Formula, Symmetry, System, Functional, Remark, Result
β-ZrF4 (100) surface, -, "reaction Zr(NMe2)* + F* + HNMe2(g) → Zr(NMe2)2* + HF(g) at a top Zr atom (originally bonded to 6 F), 1.54 nm² cell", rev-vdW-DF2//r2SCAN+rVV10, not checked against measurements; a state may be metastable, reaction energy for uptake of the ligand 1.10 eV
amorphous InGaZnO4 of low density (5.24 g/cm³), -, "Zn atom (bonded to 5 O; 3.21 Å from the defect) at an O vacancy holding one H (charge -1; as H on metal; the missing O was bonded to 1 Ga and 2 Zn; nearest metals Zn at 1.3 Å, Zn at 1.6 Å, Ga at 1.7 Å, In at 3.1 Å and Zn at 3.5 Å)", LAK on r2SCAN geometries, "such values missed their lab check; a learned potential made the glass; metals trap two of the electrons, and in HSE06 such forms are almost never as stable as charge +1", ⁶⁷Zn quadrupole coupling constant (C_Q) -12.1 MHz
non-crystalline In–Ga–Zn oxide with [In]:[Ga]:[Zn] = 1:1:4, -, "Zn atom (bonded to 4 O; 2.90 Å from the defect) at interstitial H (charge -1; as H on metal; nearest metals Zn at 1.6 Å, Zn at 1.9 Å, Zn at 2.6 Å, Zn at 2.8 Å and Zn at 2.9 Å)", r2SCAN meta-GGA, "not checked against measurements; a learned potential made the glass; usually not the lowest form at this charge; includes a lasting rearrangement of the glass; without the cell's charged background, about 0.2 eV higher per unit of positive charge; with the core hole its sign may differ", "initial-state zinc 1s core-electron binding energy minus its mean value in the film without defects -0.26 eV; initial-state contribution to the Zn 1s binding energy shift, referenced to the same atom with no defect present -0.09 eV"
"tricarbonyl(1,3-cyclohexadiene)ruthenium adsorbed on amorphous SiO2 with 4.1 OH per nm²", -, "coverage 0.69 per nm², intact", RPBE-D3//r2SCAN+rVV10, "the same calculation in r2SCAN+rVV10 missed its lab check; one small patch, and a learned potential made the glass; the surface is metastable, as it has a lower form", adsorption energy (negative if bound) -0.79 eV
wurtzite GaN with Li on 4.17% of the cation sites and Ti on 8.33% of the cation sites, -, "stress-free, one quasi-random Ga42Ti4Li2N48 cell, single domain", r2SCAN+rVV10, this method missed its lab check, "piezoelectric modulus d33 3.3 pm/V; piezoelectric modulus d31 -1.6 pm/V; piezoelectric modulus d15 -3.0 pm/V; thin-film piezoelectric coefficient d33,f along c, substrate-clamped 2.34 pm/V"
"O-O dimer formed by self-trapped holes (peroxide, defect charge +2) in an amorphous oxide with cation ratio In:Ga:Zn = 3:1:1", -, "on atoms within a few Å of an O site at the top of the valence band, originally bonded to Zn at 1.87 Å, Ga at 1.92 Å, In at 2.03 Å, Fermi level at the conduction band minimum, against the perfect film", r2SCAN meta-GGA, "a learned potential made the glass; not checked against measurements, and a related check on crystals missed; one site in one model; the holes would rather be in the valence band", "defect formation energy, q = +2 1.85 eV"
gas-phase dissociation CuCl(PMe3) → CuCl + PMe3, -, -, r2SCAN-D4//ωB97X-D3(BJ), not checked against measurements, "bond strength (BDE, 0 K) 2.62 eV"
gas-phase dissociative electron attachment e⁻ + AuMe3(PMe3) → AuMe3⁻ + PMe3, -, -, PBE0-D3(BJ)//ωB97X-D3(BJ), not checked against measurements, thermodynamic threshold (T = 0 K) 0.71 eV
33° asymmetrical (-7 7 -2)//(-5 5 -6) grain boundary of CuAl2 (θ phase), -, -, DFT (PBEsol), not checked against measurements; may depend on the cell's size, specific grain boundary energy 0.56 J m-2
cleavage of the Ge–H bond in the SiGe cluster model Ge(SiH3)F2-H by aqueous F⁻, -, "3 further explicit waters, etchant at 1 mol/L, associative path", ωB97M-V/SMD//B3LYP-D4, "this method missed its lab check; no saddle was found, so a constrained structure stands in for it; in ωB97M-V/SMD it lies below a neighboring minimum, so is no barrier from that side", "ΔG‡(TS1) vs. separated reactants (Ge–F formation, 25 °C) 30.0 kJ mol⁻¹"
hexagonal ruthenium (Ru), P63/mmc, "free-standing 1.07 nm thick (0001) film, 5 atomic layers", PBEsol on rescaled r2SCAN geometries, -, "electronic density of states at the Fermi energy, N(EF) 1.19 states/(eV atom)"
"Mo(110), with half a layer of O in threefold hollows (2×1)", -, "etch step *Mo + *OH + HCl(g) → *Mo-Cl + H2O(g) (HCl turning OH into H2O; once the site has reacted with 1 HCl), 1.12 nm² cell", r2SCAN+rVV10, -, "molybdenum-chlorine distance in the transition-state geometry, for the bond that forms 3.24 Å; oxygen-hydrogen distance in the transition-state geometry, for the bond that forms 1.86 Å; interatomic Cl-H distance in the activated complex (bond cleaved by the reaction) 1.31 Å; length of the shortest of 3 scissile O-Mo bonds in the transition-state geometry 2.14 Å; O–Mo separation at the saddle point (longest of 3 bonds broken in the reaction) 2.53 Å; ω_imag at the TS, lower bound on its absolute value 73 1/cm"
Ti4P3, I-43d, r2SCAN structure, HSE06 hybrid DFT, -, average Fermi velocity 3.89 ×10⁵ m/s
"Cu (111), bare", -, "reaction Hf(OtBu)4 → C16H35HfO4* + H* (by C-H scission; Hf(OtBu)4 = tetrakis(tert-butoxo)hafnium) at a full inhibitor layer of acetylacetone (enol) (bound by Hacac → C5H7O2* + ½ H2; 2.7 per nm²), less one molecule per cell,, 1.48 nm² cell", r2SCAN+rVV10, "the inhibitors move aside, over an unknown barrier", transition-state Bader charge of the reacting Cu atom 0.17 e; transition-state Bader charge of the reacting C atom -0.19 e; transition-state Bader charge of the reacting H atom -0.12 e
TaP, I41md, "free-standing 0.65 nm thick (112) film, 6 atomic layers, unlike faces with the top one Ta-terminated", r2SCAN meta-GGA, "not checked against measurements; magnetic here, unlike the bulk, perhaps spuriously", "per-atom excess energy E_exc vs. bulk (0 K) 0.707 eV/atom; energy relative to bulk, normalised to the nominal surface area (T = 0 K) 2.35 J m-2"
amorphous Ga-Zn-O with Ga:Zn = 1:2, -, "Ga atom (neighbours O at 1.81, 1.83, 1.86 and 1.87 Å; nearest metal Zn at 2.82 Å; 4.49 Å from the defect) at an O vacancy (charge +1; the missing O was bonded to 4 Zn; nearest metals Zn at 1.8 Å, Zn at 2.2 Å, Zn at 2.2 Å, Zn at 2.5 Å and Zn at 3.3 Å)", r2SCAN meta-GGA, not checked against measurements; a learned potential made the glass; it may ionize in a larger cell; this method's Ga and In couplings were 30 to 70% too small in two measured radicals; the isotropic part lacks core polarization; this form is never the stable one in HSE06, ⁶⁹Ga isotropic hyperfine coupling constant 102 MHz; ⁶⁹Ga hyperfine tensor principal component with the smallest absolute value 100 MHz; ⁶⁹Ga hyperfine coupling Ayy (intermediate-magnitude principal value) 100 MHz; principal ⁶⁹Ga HFCC (largest in magnitude) 107 MHz
short-circuited RuO2(101)/AlN(0001)/RuO2(101) capacitor with a wurtzite film and O-terminated electrodes, -, "8 cation planes thick, rutile RuO2 strained to fit the film, single domain, planes counted from the interface that the polarization points away from", r2SCAN+rVV10, not checked against measurements; an electrode reconstructed; an interface reacted, layer-resolved out-of-plane cation–anion polar shift (cation layer 1) 1.13 Å; layer-resolved out-of-plane cation–anion polar shift (cation layer 2) 0.56 Å; layer-resolved out-of-plane cation–anion polar shift (cation layer 3) 0.56 Å; layer-resolved out-of-plane cation–anion polar shift (cation layer 4) 0.56 Å; layer-resolved out-of-plane cation–anion polar shift (cation layer 5) 0.56 Å; layer-resolved out-of-plane cation–anion polar shift (cation layer 6) 0.56 Å
"MeOH adsorbed on Si(100)-(2×1), with one Cl on each dimer atom", -, "coverage 0.85 per nm², intact", rev-vdW-DF2//r2SCAN+rVV10, not checked against measurements, adsorption energy (negative if bound) -0.18 eV
amorphous Ga-Zn-O with Ga:Zn = 1:1, -, "Ga atom (bonded to 5 O; to 4 O without the defect; 3.71 Å from the defect) at an O vacancy (charge +2; the missing O was bonded to 1 Ga and 3 Zn; nearest metals Ga at 2.1 Å, Zn at 2.2 Å, Zn at 2.2 Å, Zn at 2.2 Å and Ga at 3.0 Å)", r2SCAN meta-GGA, "not checked against measurements; a learned potential made the glass; includes a lasting rearrangement of the glass; without the cell's charged background, about 0.2 eV higher per unit of positive charge; with the core hole its sign may differ", "initial-state gallium 1s core-electron binding energy minus its mean value in the film without defects 0.24 eV; initial-state contribution to the Ga 1s binding energy shift, referenced to the same atom with no defect present 0.32 eV"
dissociative electron capture by gaseous POF to give PO⁻ and atomic fluorine, -, -, r2SCAN-D4//ωB97X-D3(BJ), not checked against measurements, thermodynamic threshold (T = 0 K) 4.26 eV
zinc-blende GaAs, F-43m, "S on As's site, charge +1, no free-carrier scattering, 1e20 defects/cm³", PBEsol (partly with r2SCAN force constants) + T-matrix and Boltzmann transport, the same calculation in r2SCAN missed its lab check on dopants that give free carriers, LTC at 300 K with the defect modelled solely by its mass difference ΔM 33.2 W/mK
4H-SiC, P63mc, "vacancy of Si, 4H polytype, charge -2, spin 1, on the quasi-cubic site of Si, about Cs symmetry, nucleus: Si with 4 C at 1.82 to 1.90 Å, 4.89 Å from the atom with the most spin, mean of 2 alike", DD-PBE0 on HSE06 geometries, not fully relaxed, local spin population from Voronoi analysis 0.009 electrons
"hydroxylated monoclinic ZrO2(-111), with 4.5 bridging OH per nm²", -, "trimethoxy(propyl)silane adsorbed, 1.33 nm² cell", r2SCAN+rVV10, not checked against measurements; includes a rearrangement of the surface, E_ads of the molecule (negative = bound) -2.24 eV
nitrogen incorporated in place of oxygen in an amorphous In-Zn-O network (In-to-Zn ratio of 1 to 3), -, "at an O site originally bonded to Zn at 1.92 Å, Zn at 2.15 Å, In at 2.17 Å, In at 2.43 Å", HSE06 hybrid DFT, "a learned potential made the glass; not checked against measurements, and a related check on crystals missed; one site in one model; includes a lasting rearrangement of the glass", (+/-) charge transition level above the VBM 1.32 eV
C2H2(ads) → 2 CH(ads) on Ir(111) with 3.9 preadsorbed C atoms per nm², -, 1.03 nm² cell, harmonic transition-state theory on r2SCAN+rVV10//rev-vdW-DF2, "the same calculation in rev-vdW-DF2 missed its lab check on clean surfaces' barriers; the search may have missed a lower arrangement of the layer; the barrier may be far too high, as the top wasn't joined to the reactant; no saddle, as the path falls straight to the products", "lg(k_fwd/s⁻¹) at 200 °C 4.3; lg(k_fwd/s⁻¹) at 300 °C 5.8; lg(k_fwd/s⁻¹) at 400 °C 6.8; log10 of the reverse rate constant in s⁻¹ at 300 °C, per site at unit coverages 3.3"
"Al–Rh pair (neutral atoms, isolated)", -, "lowest electronic state found, relative to the separate atoms", scalar-relativistic LDA, not checked against measurements, two-body interaction energy at 1.1 Å separation 54.94 eV; two-body interaction energy at 1.2 Å separation 32.19 eV; two-body interaction energy at 1.3 Å separation 18.11 eV; two-body interaction energy at 1.4 Å separation 9.337 eV; two-body interaction energy at 1.5 Å separation 3.801 eV; two-body interaction energy at 1.6 Å separation 0.282 eV
the reaction Ti(CH3)* → Ti(CH2)* + H* on Al-terminated γ-TiAl(110), -, -, optB88-vdW//rev-vdW-DF2, "the same calculation in rev-vdW-DF2 missed its lab check; the barrier may be too low, as DFT didn't follow the whole path", forward activation barrier from the adsorbed reactant 0.82 eV
one Cs adatom on free-standing monolayer 1H-MoS2 with a 21.8° pentagon-heptagon tilt boundary containing Mo-Mo bonds, -, -, rev-vdW-DF2 on r2SCAN+rVV10 geometries, the same calculation in r2SCAN+rVV10 missed its lab check, "binding energy at the global-minimum site with respect to the free atom, positive if bound 3.23 eV; penetration transition-state energy vs. free atom 4.92 eV; energy at the most stable site relative to an adatom on the pristine sheet -1.39 eV; energy difference between the penetration transition state and an adatom on the pristine sheet, positive if the transition state is higher 6.76 eV"
Ir(PF3)3* on Si-terminated IrSi(011) (setting with b < a < c), -, -, r2SCAN+rVV10//rev-vdW-DF2, the same calculation in rev-vdW-DF2 missed its lab check, "formation energy taking Ir(s), HF(g), PH3(g) and H2(g) as the reference states -9.02 eV"
"wurtzite AlN doped with Hf (6.25% of cation sites), charge-compensated by cation vacancies (2.08% of cation sites)", -, "(0001) film at +2% biaxial strain, one quasi-random Al44Hf3N48 cell, single domain", DFT-LDA, not checked against measurements, "piezoelectric constant e33 2.47 C/m²; piezoelectric constant e31 -0.54 C/m²; piezoelectric constant e15 -0.23 C/m²; effective piezoelectric stress coefficient e31,f of a clamped film -1.68 C/m²"
"Hf0.5Zr0.5O2 in the tetragonal P42/nmc structure with Gd replacing 6.25% of the cations, charge-balanced by vacancies on 1.56% of the O sites", -, "clamped to the polar phase's (001) plane at -3% biaxial strain, in its own lowest orientation, one quasi-random Hf15Zr15Gd2O63 cell", HSE06 on r2SCAN+rVV10 geometries, the same calculation in r2SCAN+rVV10 missed its lab check, energy referenced to the polar Pca21 film -14.9 meV per formula unit
transition state of the gas-phase reaction Hf(CH3O)(MeCp)2(CH3) + cyclo[NHSiH2NHSiH2] → Hf(NHSiH2NHSiH2OCH3)(MeCp)2(CH3), -, "singlet path, step 2 of 2; second reactant: a molecular model of a silazane ring of two Si; surface modeled: silicon nitride", ωB97X-D3(BJ), -, modulus of the imaginary frequency ω‡ 102 1/cm; Hirshfeld group charge Q of the atoms originating from the first reactant 0.17 e